Calculated properties

potassium tetrahydroborate [Pm-3n] was studied in DFT-r2SCAN, where its mass per unit volume equals 0.86 g cm⁻³, its energy above the convex hull of competing phases equals 26 meV per atom and its atomization energy per atom equals 3.16 eV atom⁻¹. In the lab, KBH4 (Fm-3m) shows a density of 1.17 g/cm³.